## Ca2CoO4 (P2_1/c)
r2SCAN+U results
hole mass (at 23° from the normal to the bc plane): 5.7 m_e
hole mass (along b): 15 m_e
hole mass (along [10−1]): 19 m_e

## HoMoO4Br (P-1)
r2SCAN meta-GGA results
hole mass (along a): 0.38 m_e